We ran RPBE ΔSCF on r²SCAN+rVV10 geometries on a surface Mo atom (bonded to H and 10 Mo; 0.1 Å above the adsorbate-free surface's top heavy atom) beside intact adsorbed acetylacetone (enol) on bare Mo(110) (coverage 0.89 per nm²) (remark: its lab check passed, but had no case like this) and found that its core-level Mo 3d5/2 binding energy (from the Fermi level, calibrated to one measured line) is 227.76 eV and its core-level Mo 3d5/2 binding-energy shift (relative to the substrate's own line) is -0.14 eV.